Computed values

NiInSn in F-43m, cubic / r2SCAN meta-GGA / nearest neighbours (Ni–In): 2.67 Å / nearest neighbours (Ni–Sn): 2.67 Å
AgCuZrTe3 in C2/m / r²SCAN+rVV10 / nearest neighbours (Cu–Te): 2.58 Å / nearest neighbours (Ag–Te): 2.75 Å / nearest neighbours (Zr–Te): 2.78 Å
TlCuScF6 in C2 / r2SCAN meta-GGA / nearest neighbours (Cu–F): 1.92 Å / nearest neighbours (Sc–F): 1.96 Å / nearest neighbours (Tl–F): 2.72 Å
LiCeIn2Cl6 in C2/m, monoclinic / r²SCAN+U / nearest neighbours (Li–Cl): 2.56 Å / nearest neighbours (Ce–Cl): 2.73 Å / nearest neighbours (In–Cl): 3.14 Å